| Crystal | Symmetry | System | Functional | Remark | Result |
|---|---|---|---|---|---|
| C | Fd-3m | substitutional La, charge -1 | DFT-HSE06 | from a small supercell, whose images affect the defect strongly | on-site force constant of La (in any direction) 35.1 eV/Å² |
| gallium phosphide (GaP) | - | La substitutional on Ga, neutral | DFT-HSE06 | from a small supercell, whose images affect the defect strongly | on-site force constant of La (in any direction) 10.0 eV/Å² |
| bixbyite In2O3 | Ia-3 | La on In's site, C2-symmetric In site, neutral | DFT-HSE06 | - | on-site force constant of La (softest direction) 12.6 eV/Å²; on-site force constant of La (intermediate direction) 16.5 eV/Å²; on-site force constant of La (stiffest direction) 19.5 eV/Å² |
| m-HfO2 | - | La substitutional on Hf, charge -1 | DFT-PBEsol | - | on-site force constant of La (softest direction) 17.0 eV/Å²; on-site force constant of La (intermediate direction) 21.0 eV/Å²; on-site force constant of La (stiffest direction) 24.5 eV/Å² |
| indium phosphide (InP) | - | La substitutional on In, neutral | DFT-PBEsol | from a small supercell, whose images affect the defect strongly | on-site force constant of La (in any direction) 8.3 eV/Å² |
| zinc indium gallium oxide (ZnInGaO4) | R3m | La substitutional on Ga, ordered model, neutral | DFT-r2SCAN | - | on-site force constant of La (softest direction) 17.7 eV/Å²; on-site force constant of La (intermediate direction) 18.5 eV/Å²; on-site force constant of La (stiffest direction) 18.5 eV/Å² |
| corundum (Al2O3) | - | La substitutional on Al, neutral, La relaxed off the site | DFT-HSE06 | - | on-site force constant of La (softest direction) 15.6 eV/Å²; on-site force constant of La (intermediate direction) 36.0 eV/Å²; on-site force constant of La (stiffest direction) 36.0 eV/Å² |
| 4H-SiC | P63mc | La on Si's site, 4H polytype, quasi-cubic (k) Si site, charge -1 | DFT-PBEsol | from a small supercell, whose images affect the defect strongly | on-site force constant of La (softest direction) 18.6 eV/Å²; on-site force constant of La (intermediate direction) 18.6 eV/Å²; on-site force constant of La (stiffest direction) 19.4 eV/Å² |